Calculated properties

Crystal & Symmetry & System & Functional & Remark & Result \\
\hline
Si & Fd-3m, No. 227 & Fe substituting for Si at the Lomer dislocation, Burgers vector 1/2⟨110⟩, line along ⟨110⟩, glide plane (001), core structure: 5/7 ring, one defect per 15.4 Å of line & HSE06 on r2SCAN geometries & the same calculation in r2SCAN missed its lab check; the crystal between the cell's cores is strongly sheared & defect–dislocation binding energy for q = -1, positive for attraction 1.08 eV; defect–dislocation binding energy for q = 0, positive for attraction 1.09 eV \\
SiC & P6$_3$mc, No. 186 & Al replacing Si at an edge-type threading dislocation with an a-type Burgers vector, 4H polytype, Burgers vector 1/3⟨11-20⟩, line along [0001], glide plane (1-100), lowest core structure found, one defect per 10.1 Å of line & r²SCAN & this method missed its lab check in Si; may not be converged with the cell's size; a better reconstructed core would probably bind less & defect–dislocation binding energy at E$_F$ = E$_V$ + 0.69 eV, positive for attraction 1.58 eV; defect–dislocation binding energy at E$_F$ = E$_V$ + 1.38 eV, positive for attraction 1.26 eV \\